Within r2SCAN-L, Y2AsTe in R-3m is found to have a formation energy from the elements of -1.7 eV per atom.

BiBa4Cl5 in Immm was studied in DFT-HSE06 (remark: doubtful: it includes the strain energy of another functional's geometry), where its formation energy from the elements equals -2.3 eV per atom.

ordered Cd0.75Zn0.25S0.5Se0.5 in R3m was studied in DFT-PBEsol, where its formation energy from the elements equals -0.6 eV per atom.

Au2InSb in R-3m was studied in MS0, where its formation energy from the elements equals -0.2 eV per atom.